Simulation summary

α-cristobalite SiO$_{2}$(101) slab with single (Q3) silanols at a coverage of 4.9 nm⁻², Ta atom (in C2H5Cl3Ta; bonded to C and 3 Cl, and to 2 O of the surface) of the adsorbed product of the step O-TaCl4* + BEt3 → O-TaEtCl3* + BEt2Cl (earlier: TaCl5 binds at O-H and loses Cl as HCl), surface coverage 0.61 nm⁻² by r2SCAN+rVV10 (remark: the product may have lower forms) => bond length Ta-C 2.12 Å, shortest bond length Ta-Cl 2.34 Å, longest bond length Ta-Cl 2.36 Å, shortest bond length Ta-O (to the surface) 1.88 Å, longest bond length Ta-O (to the surface) 2.58 Å, height above the adsorbate-free surface's top heavy atom 1.4 Å